First-principles data

Calculations on the reactant complex of the gas-phase reaction Ru(C2H5)Cp(CO) + Si(OOH)(OSiH3)3 → RuH(OOSi(OSiH3)3)(C2H5)Cp(CO) (singlet; second reactant: a molecular model of a hydroperoxide; surface modeled: silica) with ωB97X-D3(BJ) yield a H-O distance (bond that the reaction breaks) of 0.99 Å, a H-O Mayer bond order (bond that the reaction breaks) of 0.87, a Ru-H distance (bond that the reaction forms) of 2.50 Å, a Ru-H Mayer bond order (bond that the reaction forms) of 0.04, a Ru-O distance (bond that the reaction forms) of 3.44 Å and a Ru-O Mayer bond order (bond that the reaction forms) of 0.00. Calculations on the product complex of the gas-phase protolysis Rh(C2H4)2(acac) + CH3OH → Rh(C2H4)2(CH3O) + Hacac (singlet; Hacac: acetylacetone (enol), acac: acetylacetonate) with ωB97X-D3(BJ) yield a H-O distance (bond that the reaction forms) of 1.00 Å and a H-O Mayer bond order (bond that the reaction forms) of 0.89. With ωB97X-D3(BJ), we obtain for the transition state for gas-phase addition of CH₃OH to RuO₄ to form RuO₃(CH₃O)(OH) (singlet PES) a H-O distance (breaking bond) of 1.31 Å, a H-O Mayer bond order (breaking bond) of 0.34, a Ru-O distance (forming bond) of 2.16 Å, a Ru-O Mayer bond order (forming bond) of 0.58, a H-O distance (forming bond) of 1.12 Å and a H-O Mayer bond order (forming bond) of 0.61. Calculations on the gas-phase silylation MoO2(acac)2 + SiH4 → MoO2(SiH3)(acac) + Hacac (Hacac: acetylacetone (enol), acac: acetylacetonate) with ωB97X-D3(BJ) yield a H-O distance (new bond in the second product) of 1.01 Å and a H-O Mayer bond order (new bond in the second product) of 0.86. Calculations on the reactant complex of the gas-phase reaction CH3C(O)OH + Si(CH3)(OSiH3)3 → CH4 + Si(OSiH3)3(OC(O)(CH3)) (singlet; second reactant: a molecular model of a methyl; surface modeled: a low-k organosilicate) with ωB97X-D3(BJ) yield a H-O distance (bond that the reaction breaks) of 0.99 Å, a H-O Mayer bond order (bond that the reaction breaks) of 0.94, a Si-C distance (bond that the reaction breaks) of 1.84 Å, a Si-C Mayer bond order (bond that the reaction breaks) of 1.23, a H-C distance (bond that the reaction forms) of 3.86 Å and a H-C Mayer bond order (bond that the reaction forms) of 0.00. With ωB97X-D3(BJ), we obtain for the gas-phase reaction CH3CH2OH + Si(OCH3)(OSiH3)3 → Si(OH)(OSiH3)3 + CH3CH2OCH3 (second reactant: a molecular model of a methoxy group; surface modeled: silica) a H-O distance (new bond in the first product) of 0.96 Å, a H-O Mayer bond order (new bond in the first product) of 0.93, a C-O distance (new bond in the second product) of 1.41 Å, a C-O Mayer bond order (new bond in the second product) of 0.94 and a Hirshfeld charge on the C at the reaction site in the second product of -0.04 e. Calculations on the product complex of the gas-phase reaction Hf(CH3O)3Cp + SiH3OH → Hf(OSiH3)(CH3O)2Cp + CH3OH (singlet; second reactant: a molecular model of a lone silanol, in its smallest model; surface modeled: silica) with ωB97X-D3(BJ) yield a H-O distance (bond that the reaction forms) of 0.98 Å and a H-O Mayer bond order (bond that the reaction forms) of 0.90. Calculations on the gas-phase reaction Mo(cyclo[CH2CHCHCHCHCHCH])(CO)2 + B(OH)(OSiH3)2 → MoH(cyclo[CH2CHCHCHCHCHCH])(OB(OSiH3)2)(CO)2 (second reactant: a molecular model of boron's hydroxyl; surface modeled: silica) with ωB97X-D3(BJ) yield a H-O distance (broken bond, in the product) of 3.51 Å, a H-O Mayer bond order (broken bond, in the product) of 0.00, a Mo-H distance (new bond in the product) of 1.68 Å, a Mo-H Mayer bond order (new bond in the product) of 0.81, a Mo-O distance (new bond in the product) of 2.09 Å and a Mo-O Mayer bond order (new bond in the product) of 0.56. Calculations on the pre-reaction complex for the gas-phase reaction MoO₂Br₂ + SiH₃OH → MoO(OSiH₃)(OH)Br₂ (singlet; second reactant: a molecular model of a lone silanol, in its smallest model; surface modeled: silica) with ωB97X-D3(BJ) yield a H-O distance (bond that the reaction breaks) of 0.97 Å, a H-O Mayer bond order (bond that the reaction breaks) of 0.92, a Mo-O distance (bond that the reaction forms) of 2.37 Å, a Mo-O Mayer bond order (bond that the reaction forms) of 0.20, a H-O distance (bond that the reaction forms) of 3.34 Å and a H-O Mayer bond order (bond that the reaction forms) of 0.00. With ωB97X-D3(BJ), we obtain for the transition state of the gas-phase reaction H2O + cyclo[OSiH2OSiH2OSiH2] → HOSiH2OSiH2OSiH2OH (singlet path; second reactant: a molecular model of a siloxane ring of three Si; surface modeled: silica) a H-O distance (breaking bond) of 1.38 Å, a H-O Mayer bond order (breaking bond) of 0.33, a Si-O distance (breaking bond) of 1.87 Å, a Si-O Mayer bond order (breaking bond) of 0.66, a H-O distance (forming bond) of 1.08 Å and a H-O Mayer bond order (forming bond) of 0.61. Calculations on the transition state of the gas-phase reaction Ru(C2H5)Cp(CO) + Si(OH)(OSiH3)3 → RuH(OSi(OSiH3)3)(C2H5)Cp(CO) (singlet path; second reactant: a molecular model of a lone silanol; surface modeled: silica) with ωB97X-D3(BJ) yield a H-O distance (breaking bond) of 1.39 Å, a H-O Mayer bond order (breaking bond) of 0.25, a Ru-H distance (forming bond) of 1.61 Å, a Ru-H Mayer bond order (forming bond) of 0.60, a Ru-O distance (forming bond) of 2.15 Å and a Ru-O Mayer bond order (forming bond) of 0.39. Calculations on the prereaction complex for the Si(CH₃)₃(OSiF(OSiH₃)₂) + CH₃OH channel of the gas-phase Si(CH₃)₃(OCH₃) + SiF(OH)(OSiH₃)₂ reaction (singlet; second reactant: a molecular model of a silanol beside a fluoride; surface modeled: silica) with ωB97X-D3(BJ) yield a H-O distance (bond that the reaction forms) of 1.75 Å and a H-O Mayer bond order (bond that the reaction forms) of 0.07. Calculations on the transition state of the gas-phase reaction Ru(C2H5)Cp(CO) + B(OH)(OSiH3)2 → RuH(OB(OSiH3)2)(C2H5)Cp(CO) (singlet path; second reactant: a molecular model of boron's hydroxyl; surface modeled: silica) with ωB97X-D3(BJ) yield a H-O distance (breaking bond) of 1.40 Å, a H-O Mayer bond order (breaking bond) of 0.25, a Ru-H distance (forming bond) of 1.61 Å, a Ru-H Mayer bond order (forming bond) of 0.61, a Ru-O distance (forming bond) of 2.15 Å and a Ru-O Mayer bond order (forming bond) of 0.33. Calculations on the transition state of the gas-phase reaction MoOCl4 + Si(OOH)(OSiH3)3 → Mo(OOSi(OSiH3)3)(OH)Cl4 (singlet path; second reactant: a molecular model of a hydroperoxide; surface modeled: silica) with ωB97X-D3(BJ) (remark: another of the model's groups binds in the highest saddle, which may lie too low) yield a H-O distance (breaking bond) of 1.31 Å, a H-O Mayer bond order (breaking bond) of 0.37, a Mo-O distance (forming bond) of 2.18 Å, a Mo-O Mayer bond order (forming bond) of 0.55, a H-O distance (forming bond) of 1.16 Å and a H-O Mayer bond order (forming bond) of 0.54. Calculations on the transition state for CH₃CH₂OH + Si(OH)(OSiH₃)₃ → H₂O + Si(OSiH₃)₃(OCH₂CH₃) in the gas phase (singlet path; second reactant: a molecular model of a lone silanol; surface modeled: silica) with ωB97X-D3(BJ) yield a H-O distance (breaking bond) of 1.13 Å, a H-O Mayer bond order (breaking bond) of 0.54, a Si-O distance (breaking bond) of 1.89 Å, a Si-O Mayer bond order (breaking bond) of 0.84, a H-O distance (forming bond) of 1.31 Å and a H-O Mayer bond order (forming bond) of 0.36. With ωB97X-D3(BJ), we obtain for the pre-reaction adduct for gas-phase formation of Si(OCH₃)₂(OSiH₃)(CH₂CH₂CH₃) and CH₃OH from Si(OCH₃)₃(CH₂CH₂CH₃) and SiH₃OH (singlet; second reactant: a molecular model of a lone silanol, in its smallest model; surface modeled: silica) a H-O distance (bond that the reaction forms) of 1.86 Å and a H-O Mayer bond order (bond that the reaction forms) of 0.04. With ωB97X-D3(BJ), we obtain for the transition state of the gas-phase reaction Ru(tmm)(CO)2 + Si(OH)(CH3)(OSiH3)2 → RuH(OSi(CH3)(OSiH3)2)(tmm)(CO)2 (singlet path; second reactant: a molecular model of a silanol beside a methyl; surface modeled: a low-k organosilicate; tmm: trimethylenemethane) a H-O distance (breaking bond) of 1.58 Å, a H-O Mayer bond order (breaking bond) of 0.16, a Ru-H distance (forming bond) of 1.59 Å, a Ru-H Mayer bond order (forming bond) of 0.59, a Ru-O distance (forming bond) of 2.14 Å and a Ru-O Mayer bond order (forming bond) of 0.47. With ωB97X-D3(BJ), we obtain for the transition state of the gas-phase reaction Ru(C6H6) + Si(OH)(NH2)3 → RuH(OSi(NH2)3)(C6H6) (singlet path; second reactant: a molecular model of a silanol on nitride; surface modeled: silicon nitride) (remark: another of the model's groups binds in the highest saddle, which may lie too low) a H-O distance (breaking bond) of 1.20 Å, a H-O Mayer bond order (breaking bond) of 0.46, a Ru-H distance (forming bond) of 1.71 Å, a Ru-H Mayer bond order (forming bond) of 0.50, a Ru-O distance (forming bond) of 2.24 Å and a Ru-O Mayer bond order (forming bond) of 0.30. Calculations on the gas-phase reaction RuO4 + SiF(OH)(OSiH3)2 → RuO3(OSiF(OSiH3)2)(OH) (second reactant: a molecular model of a silanol beside a fluoride; surface modeled: silica) with ωB97X-D3(BJ) (remark: a species has a lower, rearranged form) yield a H-O distance (broken bond, in the product) of 1.85 Å, a H-O Mayer bond order (broken bond, in the product) of 0.02, a Ru-O distance (new bond in the product) of 2.00 Å, a Ru-O Mayer bond order (new bond in the product) of 0.67, a H-O distance (new bond in the product) of 0.98 Å and a H-O Mayer bond order (new bond in the product) of 0.93. Calculations on the reactant complex (RC) for the addition reaction MoO₂I₂ + H₂O → MoO(OH)₂I₂ in the gas phase (calculated as a singlet) with ωB97X-D3(BJ) yield a H-O distance (bond that the reaction breaks) of 0.97 Å, a H-O Mayer bond order (bond that the reaction breaks) of 0.95, a Mo-O distance (bond that the reaction forms) of 2.39 Å, a Mo-O Mayer bond order (bond that the reaction forms) of 0.25, a H-O distance (bond that the reaction forms) of 3.53 Å and a H-O Mayer bond order (bond that the reaction forms) of 0.00. Calculations on the gas-phase reaction CH3CH2OH + SiF(OSiH3)3 → HF + Si(OSiH3)3(OCH2CH3) (second reactant: a molecular model of a fluoride; surface modeled: silica) with ωB97X-D3(BJ) yield a H-O distance (reacting bond in the first reactant) of 0.96 Å, a H-O Mayer bond order (reacting bond in the first reactant) of 0.98, a Si-F distance (reacting bond in the second reactant) of 1.58 Å, a Si-F Mayer bond order (reacting bond in the second reactant) of 1.22 and a Hirshfeld charge on the Si at the reaction site in the second reactant of 0.63 e. Calculations on the gas-phase reaction MoOF4 + SiF(OH)(OSiH3)2 → Mo(OSiF(OSiH3)2)(OH)F4 (second reactant: a molecular model of a silanol beside a fluoride; surface modeled: silica) with ωB97X-D3(BJ) yield a H-O distance (broken bond, in the product) of 3.41 Å, a H-O Mayer bond order (broken bond, in the product) of 0.00, a Mo-O distance (new bond in the product) of 1.80 Å, a Mo-O Mayer bond order (new bond in the product) of 1.12, a H-O distance (new bond in the product) of 0.97 Å and a H-O Mayer bond order (new bond in the product) of 0.93. Calculations on the gas-phase reaction Mo(cyclo[CH2CHCHCHCHCHCH])(CO)2 + Si(OH)(NH2)3 → MoH(cyclo[CH2CHCHCHCHCHCH])(OSi(NH2)3)(CO)2 (second reactant: a molecular model of a silanol on nitride; surface modeled: silicon nitride) with ωB97X-D3(BJ) yield a H-O distance (broken bond, in the product) of 3.53 Å, a H-O Mayer bond order (broken bond, in the product) of 0.00, a Mo-H distance (new bond in the product) of 1.71 Å, a Mo-H Mayer bond order (new bond in the product) of 0.79, a Mo-O distance (new bond in the product) of 2.07 Å and a Mo-O Mayer bond order (new bond in the product) of 0.65. Calculations on the gas-phase transition state leading from CH₃C(O)OH and cyclic OSiH₂OSiH₂ to CH₃C(O)OSiH₂OSiH₂OH (singlet path; second reactant: a molecular model of a siloxane ring of two Si; surface modeled: silica) with ωB97X-D3(BJ) yield a H-O distance (breaking bond) of 1.36 Å, a H-O Mayer bond order (breaking bond) of 0.36, a Si-O distance (breaking bond) of 1.91 Å, a Si-O Mayer bond order (breaking bond) of 0.61, a H-O distance (forming bond) of 1.07 Å and a H-O Mayer bond order (forming bond) of 0.68. With ωB97X-D3(BJ), we obtain for the gas-phase reaction CH3CH2OH + Si(OCH3)(OSiH3)3 → CH3OH + Si(OSiH3)3(OCH2CH3) (second reactant: a molecular model of a methoxy group; surface modeled: silica) a H-O distance (reacting bond in the first reactant) of 0.96 Å, a H-O Mayer bond order (reacting bond in the first reactant) of 0.98, a Si-O distance (reacting bond in the second reactant) of 1.62 Å, a Si-O Mayer bond order (reacting bond in the second reactant) of 1.24 and a Hirshfeld charge on the Si at the reaction site in the second reactant of 0.6 e. Calculations on the product complex of the gas-phase protolysis Co(acac)2 + HCl → Co(acac)Cl + Hacac (quartet; Hacac: acetylacetone (enol), acac: acetylacetonate) with ωB97X-D3(BJ) yield a H-O distance (bond that the reaction forms) of 1.00 Å and a H-O Mayer bond order (bond that the reaction forms) of 0.90. Calculations on the gas-phase reaction Hf(MeCp)2(CH3)2 + B(OH)(OSiH3)2 → Hf(OB(OSiH3)2)(MeCp)2(CH3) + CH4 (second reactant: a molecular model of boron's hydroxyl; surface modeled: silica) with ωB97X-D3(BJ) yield a H-O distance (reacting bond in the second reactant) of 0.96 Å and a H-O Mayer bond order (reacting bond in the second reactant) of 0.91. With ωB97X-D3(BJ), we obtain for the transition state of the gas-phase silylation Ir(acac)(cod) + SiH4 → Ir(SiH3)(cod) + Hacac (singlet path, step 1 of 2; Hacac: acetylacetone (enol), acac: acetylacetonate, cod: 1,5-cyclooctadiene) a H-O distance (bond that the reaction forms) of 2.41 Å and a H-O Mayer bond order (bond that the reaction forms) of 0.00. Calculations on the product complex of the gas-phase reaction Al(CH3CH(CH3)O)(CH3)2 + Si(OH)2(OSiH3)2 → Al(OSi(OH)(OSiH3)2)(CH3)2 + CH3CH(CH3)OH (singlet; second reactant: a molecular model of a geminal silanol; surface modeled: silica) with ωB97X-D3(BJ) yield a H-O distance (bond that the reaction forms) of 0.99 Å and a H-O Mayer bond order (bond that the reaction forms) of 0.88. With ωB97X-D3(BJ), we obtain for the gas-phase reaction Mo(CO)5 + HOSiH2OSiH2OH → MoH(OSiH2OSiH2OH)(CO)5 (second reactant: a molecular model of a pair of neighbouring silanols; surface modeled: silica) (remark: the product's new H bridges the metal and a ligand's carbon) a H-O distance (broken bond, in the product) of 2.59 Å, a H-O Mayer bond order (broken bond, in the product) of 0.00, a Mo-H distance (new bond in the product) of 1.79 Å, a Mo-H Mayer bond order (new bond in the product) of 0.50, a Mo-O distance (new bond in the product) of 2.07 Å and a Mo-O Mayer bond order (new bond in the product) of 0.61. With ωB97X-D3(BJ), we obtain for the gas-phase reaction CH3C(O)OH + SiH(OSiH3)3 → H2 + Si(OSiH3)3(OC(O)(CH3)) (second reactant: a molecular model of a hydride; surface modeled: silica) a H-O distance (reacting bond in the first reactant) of 0.97 Å, a H-O Mayer bond order (reacting bond in the first reactant) of 0.95, a Si-H distance (reacting bond in the second reactant) of 1.47 Å, a Si-H Mayer bond order (reacting bond in the second reactant) of 0.97 and a Hirshfeld charge on the Si at the reaction site in the second reactant of 0.56 e. Calculations on the transition state of the gas-phase silylation Ru(acac)2(CO)2 + SiH4 → Ru(SiH3)(acac)(CO)2 + Hacac (singlet path; Hacac: acetylacetone (enol), acac: acetylacetonate) with ωB97X-D3(BJ) yield a H-O distance (forming bond) of 1.44 Å and a H-O Mayer bond order (forming bond) of 0.27.